{"compound": "FeF3", "space_group": "R32", "system": "transition: Néel", "method": "r2SCAN+U fit to orders", "Weiss temperature θ from a fit to spin-configuration energies [K]": -499, "magnon bandwidth from energy mapping [meV]": 51, "spin-wave velocity v_sw from exchange constants fitted to different magnetic orders [km/s]": 16.6, "lab value": "FeF3 (rhombohedral, R-3c): Curie-Weiss temperature -600 K (approximate)"}